DFT results

Within r2SCAN+rVV10, gamma-GeTe (Pnma) is found to have a minimum Ge–Te interatomic distance of 2.85 Å.
Within r2SCAN, RbNF₆ (R3̄) is found to have a minimum N–F interatomic distance of 1.56 Å and a minimum Rb–F interatomic distance of 2.98 Å.
ScAg2Al (Fm-3m) was studied in r2SCAN, where its mean atoms-in-molecules (AIM) basin volume for Sc equals 11.1 Å³, its mean atoms-in-molecules (AIM) basin volume for Ag equals 22.7 Å³ and its mean atoms-in-molecules (AIM) basin volume for Al equals 14.1 Å³.
Within r2SCAN+rVV10, ZnAl₂Cl₈ (C2/m) is found to have an absolute value of the nuclear quadrupole coupling constant of aluminum of 6.33 MHz and a highest Al NQR frequency of 1.78 MHz.
SrNiGe (P2₁3) was studied in r2SCAN, where its formation energy from the elements equals -0.55 eV/atom.
Cs₂CaCl₄ (I4/mmm) was studied in HSE06, where its computed minimum direct band gap equals 6.62 eV and its bandgap calculated with spin–orbit coupling (SOC) equals 6.51 eV.
Within r2SCAN, TiCu (P4mm) is found to have a 3d-projected electron count per Ti site in the occupied bands of 3.0, a titanium 3d band centre (filled states only, Fermi level at zero) of -1.53 eV, a 3d-projected electron count per Cu site in the occupied bands of 9.7 and a copper 3d band centre (filled states only, Fermi level at zero) of -3.51 eV.
Within r2SCAN, LaNi₂AsP (P4/nmm) is found to have a volume per atom of 16.2 Å³ per atom.